Compound; Space group; System; Method; Result
Ni3 Sc1; Pmc21, #26; (011) slab; r2SCAN meta-GGA; surface energy γ 2.06 J/m²
yttrium disilicate; C2, #5; -; HSE06 hybrid DFT; calculated min. direct gap 6.40 eV
Cd2 In1 Mg5 Se8 Tl1; P2/m, #10; neutral vacant cadmium site (VCd), Cd-rich conditions; r2SCAN meta-GGA; formation energy E_f 0.81 eV
Hf1 Si1 Zn1; I4/mmm, #139; -; DFT-LDA; atomic volume 15.3 Å^3/atom
Cu1 In3 Na4 S12 Sc2 Zr1; C2/m, #12; -; HSE06 hybrid DFT; calculated band-gap energy 1.45 eV
Li1 O8 Ta3; C2/c, #15; -; r2SCAN meta-GGA; "modulus of elasticity in shear 69 GPa; Young's modulus E 174 GPa"
Mg1 Na2 Se4 Sn1; I-42m, #121; -; r2SCAN+rVV10; net magnetic moment μ 0.00 μ_B/atom
Cr1 Rb1 Te2; R-3m, #166; -; r2SCAN+rVV10; atomic volume 30.5 Å^3/atom